Compound & Symmetry & Functional & Remark & Result \\
\hline
CeK$_4$S$_8$Sm$_3$ & R$\bar{3}$m & HSE06 & 4f levels left out & calculated E$_g$ 2.82 eV \\
Cu$_2$MgMnS$_4$ & I$\bar{4}$2m & r2SCAN & - & d ln μ/d ln V of the magnetic moment μ 1.02; bulk modulus 70.9 GPa \\
Ba2RhIrGe2 & P-4m2 & r²SCAN+rVV10 & - & elastic constant C$_{11}$ 112 GPa; elastic constant C$_{12}$ 32.1 GPa; elastic constant C$_{13}$ 14.8 GPa; elastic constant C$_{33}$ 27.1 GPa; elastic constant C$_{44}$ 9.6 GPa; elastic constant C$_{66}$ 57.6 GPa \\
AgBaTe$_2$ & P4/nmm & r²SCAN+rVV10 & - & Te 5p PDOS per atom integrated over occupied states 4.9; band center ε_5p − E$_F$ of occupied Te states -3.39 eV \\
Hf5SnGe2 & I4/mcm & r2SCAN & - & optical reflectivity R at 450 nm 43 %; optical reflectivity R at 550 nm 45 %; optical reflectivity R at 633 nm 47 %; optical reflectivity R at 650 nm 47 % \\
Ba$_2$IrO$_6$Pb & C2/m & r²SCAN shifted to the HSE06 gap & - & static refractive index n(0) 2.92; electronic contribution to the dielectric constant 8.54; real refractive index (589 nm) 2.14; double refraction at long wavelengths 0.146; 589 nm birefringence 0.669; direct absorption onset at α = 1 μm⁻¹ 1.00 eV \\
CTe$_3$Zr$_3$ & P2$_1$/m & r2SCAN & - & N(E$_F$) including spin-orbit coupling 0.27 per eV per atom \\
RuZr$_2$ & P4/mmm & r2SCAN & - & unscreened intraband plasma energy 4.17 eV; lowest unscreened intraband plasma energy over electric-field directions 3.43 eV; energy of the lowest-lying plasmon 12.71 eV; −ε′/ε″ (633 nm) 0.05; fraction of incident sunlight absorbed by an opaque specimen 40 %; visible light transmittance of a 10 nm film 19 % \\